First-principles data

When KCaPdF6 in Imma is calculated with DFT-r2SCAN, the net spin moment is 0.00 μ_B/atom.

When Ni3Pd4Cu in C2/m is calculated with DFT-r2SCAN, the net spin moment is 0.50 μ_B/atom.

When CaW2O6 in C2/m is calculated with r2SCAN+U, the net spin moment is 0.22 μ_B/atom.

When ZnV3O8 in P21/m is calculated with r2SCAN+U, the net spin moment is 0.08 μ_B/atom.

When Hf5Co2Te2 in Cmcm is calculated with DFT-r2SCAN, the net spin moment is 0.00 μ_B/atom.

We ran DFT-r2SCAN on Cu2MnGaSe4 in I-42m and found that its net spin moment is 0.50 μ_B/atom.

When Fe2Pd7Cu2 in C2/m is calculated with DFT-r2SCAN, the net spin moment is 0.77 μ_B/atom.

When Ca2CeBr6 in C2/m is calculated with r2SCAN+rVV10, the net spin moment is 0.22 μ_B/atom.